Simulation summary

hydroxylated monoclinic HfO2(-111) (2.3 terminal OH and 2.3 bridging OH per nm²) with adsorbed C2H2, associative (non-dissociative) adsorption at 0.76 nm⁻² by ωB97M-V//r²SCAN+rVV10 (remark: not checked against measurements; a bond of the surface opens) -> adsorption energy (negative if bound) -0.63 eV
monoclinic ZrO2 (space group P21/c), Al on Zr's site next to F on O's site, charge 0, on the O site with 3 Zr at 2.05 to 2.16 Å, atom: Zr with 6 O at 2.04 to 2.25 Å and 1 F at 2.20 Å, 2.2 Å from the defect by PBEsol ΔSCF on r²SCAN geometries (remark: such values missed their lab check, which had only other elements) -> core-level Zr 3d binding-energy shift (relative to the perfect crystal) 0.27 eV
gas-phase ion-pair formation e⁻ + SiMe2(SiMe3) → SiMe(SiMe3)⁺ + CH3⁻ + e⁻ by ωB97M-V//ωB97X-D3(BJ) (remark: not checked against measurements) -> thermochemical threshold energy at 0 K 9.76 eV
gas-phase dissociation BMe(NEtMe)⁺ → B(NEtMe)⁺ + CH3 by ωB97M-V//ωB97X-D3(BJ) (remark: not checked against measurements) -> dissociation energy at 0 K 5.54 eV
Si–O bond cleavage in the low-k organosilicate cluster model Si(OSiH3)2(CH3)–OSiH3 by F⁻ with NH4⁺ in aqueous solution, 1 M pre-complexed etchant, +3 explicit H2O, associative route by ωB97M-V/SMD//B3LYP-D4 (remark: this method missed its lab check) -> Gibbs energy of the reactant complex relative to the separated reactants (25 °C) 35.3 kJ/mol, Gibbs energy of the first transition state relative to the separated reactants (Si-F forms, 25 °C) 54.2 kJ/mol, Gibbs energy of the intermediate relative to the separated reactants (adduct, 25 °C) 46.8 kJ/mol, Gibbs energy of the second transition state relative to the separated reactants (Si-O breaks, 25 °C) 76.0 kJ/mol, Gibbs energy of the product complex relative to the separated reactants (25 °C) 57.9 kJ/mol
amorphous SiO2 surface with F at an areal density of 4.1 atoms/nm², surface O atom (bonded to Si, and to B of the adsorbate; level with the adsorbate-free surface's top heavy atom) beside reacted BCl3 (split into BCl2 (on O) and Cl (on Si)), 0.69 nm⁻² coverage by r²SCAN on r²SCAN+rVV10 geometries (remark: one small patch, and a learned potential made the glass; the surface is metastable, as it has a lower form; other products may be lower) -> Bader charge of O (ground state) -1.59 e, Bader charge of O (with the core hole, counting its charge) -0.89 e
bare NiSi(010), in the setting Pnma, whose b is the shortest axis, Cl atom (bonded to Si of the surface) of reacted TiCl4 (split into Cl3Ti (on Ni and Si) and Cl (on Si)), coverage 0.89 per nm² by r²SCAN ΔSCF on r²SCAN+rVV10 geometries (remark: not checked against measurements; the thin slab distorts; the surface is metastable, as it has a lower form; other products may be lower) -> core-level Cl 2p3/2 binding-energy shift (relative to Cl bonded to Ti in gaseous TiCl4, after adding the adsorbate-free surface's work function) -2.91 eV, initial-state part of the Cl 2p3/2 shift (relative to Cl bonded to Ti in gaseous TiCl4, after adding the adsorbate-free surface's work function) -0.82 eV, final-state (screening) part of the Cl 2p3/2 shift (relative to Cl bonded to Ti in gaseous TiCl4, after adding the adsorbate-free surface's work function) -2.09 eV
gas-phase reaction Hf(N(CH3)2)3Cp + HOSiH2OSiH2OH → Hf(OSiH2OSiH2OH)(N(CH3)2)3 + CpH, path: proton relay through the neighboring OH; second reactant: a molecular model of a pair of neighbouring silanols; surface modeled: silica by transition-state theory with Eckart tunneling on PW6B95-D3(BJ)//ωB97X-D3(BJ) (remark: not checked against measurements; the direct proton transfer may be lower) -> log10 of the rate constant in cm³ molecule⁻¹ s⁻¹ (100 °C, high-pressure limit) -29.9, log10 of the rate constant in cm³ molecule⁻¹ s⁻¹ (200 °C, high-pressure limit) -27.4, log10 of the rate constant in cm³ molecule⁻¹ s⁻¹ (300 °C, high-pressure limit) -25.7, log10 of the rate constant in cm³ molecule⁻¹ s⁻¹ (400 °C, high-pressure limit) -24.5
rock-salt magnesium oxide, C interstitial (C(i)) by DFT-HSE06 (remark: a lower state may be missing; the host's gap may be too narrow; this method missed its lab check) -> transition level above valence band (+1/0) 2.92 eV, transition level below conduction band (+1/0) 3.62 eV, transition level above valence band (0/-1) 5.26 eV, transition level below conduction band (0/-1) 1.28 eV, transition level above valence band (-1/-2) 5.66 eV, transition level below conduction band (-1/-2) 0.87 eV
the gas-phase dissociation RhMeF → RhMe + F by CCSD(T)//ωB97X-D3(BJ) (remark: not checked against measurements; a ground state's spin is unsure) -> bond dissociation energy at 0 K 3.84 eV
RuHCl⁻ + Cl dissociation channel of electron attachment to an isolated RuHCl2 molecule by CCSD(T)//ωB97X-D3(BJ) (remark: not checked against measurements) -> thermochemical threshold energy at 0 K 1.55 eV
polycrystalline CsCl-type IrAl interconnect line with a 1 nm nonconducting liner, 2:1 depth:width trench, 295 K, diffuse surface scattering, grain length = wire width by r²SCAN + a Boltzmann-Landauer line model (remark: not checked against measurements; some of the line model's inputs missed their lab checks; the comparison may favor copper; the functionals differ widely on the bulk resistivity; the grain boundaries' resistance may not be converged) -> ratio of its resistance to that of a Cu line with a 1 nm liner (10 nm wide trench) 13.7, ratio of its resistance to that of a Cu line with a 1 nm liner (20 nm wide trench) 11.7, ratio of its resistance to that of a Cu line with a 1 nm liner (50 nm wide trench) 8.60
am-InGaZnO4, O atom (bonded to 2 In, 1 Ga and 1 Zn; 3.13 Å from the defect) at an O vacancy (charge 0; the missing O was bonded to 1 In, 1 Ga and 1 Zn; nearest metals Zn at 1.6 Å, Ga at 1.9 Å, In at 1.9 Å, Ga at 2.6 Å and Ga at 3.0 Å) by LAK on r²SCAN geometries (remark: such values missed their lab check; a learned potential made the glass) -> quadrupole coupling C_Q of ¹⁷O -1.45 MHz
diamond cubic Si (space group Fd-3m), Ge on Si's site next to interstitial Si, charge 0, Cs symmetry by PBEsol at r²SCAN's lattice -> bond length Si-Si (the shortest at the defect, 64-site cell, one k-point) 2.319 Å
wurtzite GaN (space group P63mc), Li on Ga's site, in its lowest form at each charge by DFT-r2SCAN (remark: not checked against measurements) -> relaxation volume (charge -2, Fermi level at the valence band top) 1.3 Å³, relaxation volume (charge -2, Fermi level at the conduction band bottom) -10.1 Å³, slope of the formation energy with tensile biaxial strain in the (001) plane (charge -2, Fermi level at the valence band top) 22 meV/%, slope of the formation energy with tensile strain under uniaxial stress along [100] (charge -2, Fermi level at the valence band top) 8 meV/%
Cu(210) surface vacancy (fcc), unreconstructed by PBEsol + transition-state theory with r²SCAN vibrations (remark: the same calculation in r2SCAN missed its lab check on pure metals' adatoms; this ideal face wouldn't be stable in equilibrium) -> log10 of the defect's own diffusion coefficient in cm²/s at 300 °C (across [001]) -8.6
hydrogenated a-SiCN containing 39 atom % H (Si36N22C28H54 supercell), reaction Si-CH3 + H2S → Si-SH + CH4 of one molecule with one Si-CH3 bond, one typical scissile bond of 1.85 Å, first coordination shell of the attacked Si: 1 H, 2 N, 1 C, of the leaving C: 3 H, 1 Si at 110°, 111° and 111° from the bond by r²SCAN on r²SCAN+rVV10 geometries (remark: barely checked against measurements; the glass is a bond-switching model; probably about 0.2 eV too low, to judge by coupled cluster on molecules) -> transition-state energy (relative to the free gas and the empty glass) 2.37 eV, activation barrier (from the molecule's lowest state beside the bond) 2.56 eV
K–Mo pair (neutral atoms, isolated), collision treated classically, repulsive wall only, lowest state found, as a function of relative translational energy by scalar-relativistic PBE0 (remark: not checked against measurements) -> momentum-transfer cross section (at 100 eV) 4.07 Å², momentum-transfer cross section (at 300 eV) 2.46 Å², momentum-transfer cross section (at 1000 eV) 1.28 Å², momentum-transfer cross section (at 3000 eV) 0.622 Å²
the gas-phase dissociative electron attachment e⁻ + SiH3(NEtMe) → SiH3 + NEtMe⁻ by CCSD(T)//ωB97X-D3(BJ) (remark: not checked against measurements) -> thermochemical threshold energy at 0 K 3.18 eV
Σ85 (760)[001] symmetric tilt grain boundary in fcc Ir by r²SCAN + Landauer transport (remark: this method missed its lab check; a lower structure may exist; the boundary changed form in its last relaxation; may not be converged) -> specific resistance 0.166 fΩ m², mean electron reflection probability 25.0 %, Landauer conductance per area 1.512 ×10¹⁵ S/m²
amorphous oxide with a metal composition of In:Ga:Zn = 1:3:6, O atom (bonded to 1 Ga and 2 Zn; 1.73 Å from the defect) at interstitial H (charge +1; as a hydroxyl; nearest metals Zn at 2.4 Å, Zn at 2.5 Å, Zn at 2.7 Å, Ga at 2.9 Å and In at 2.9 Å) by DFT-r2SCAN (remark: such values missed their lab check; a learned potential made the glass) -> quadrupole coupling C_Q of ¹⁷O -4.08 MHz, field-gradient asymmetry η 0.32
gas-phase dissociation BF3(OMe2)⁻ (in loosely held pieces) → BF2(OMe2)⁻ (as loosely held pieces) + F by ωB97M-V//ωB97X-D3(BJ) (remark: not checked against measurements) -> dissociation energy at 0 K 7.37 eV
surface reaction N(CH3)2(ads) + CH3OH(ads) → HN(CH3)2(ads) + CH3O(ads) on Mo(321) by r²SCAN+rVV10//rev-vdW-DF2 (remark: the same calculation in rev-vdW-DF2 missed its lab check) -> activation barrier from the separately adsorbed reactants 0.57 eV
In-Zn-O in the amorphous phase (In:Zn at. ratio 1:3), H atom (neighbours Zn at 1.69 Å (which has 3 O), Zn at 1.79 Å (3 O); nearest O at 2.84 and 2.84 Å) at an O vacancy holding one H (charge +1; as H on metal; the missing O was bonded to 1 In and 3 Zn; nearest metals Zn at 1.9 Å, Zn at 2.0 Å, In at 2.3 Å, Zn at 2.4 Å and Zn at 3.1 Å) by HSE06 on r²SCAN geometries (remark: such values missed their lab check, which had only other elements; a learned potential made the glass; the sign means little, as η is near 1) -> quadrupole coupling C_Q of ²H 0.037 MHz, field-gradient asymmetry η 0.94